DFT results

GGA-PBEsol predicts that tetragonal Al<sub>3</sub>Ru (P4<sub>2</sub>/mnm) has a calculated gap between the highest occupied and lowest unoccupied levels of 0.056 eV.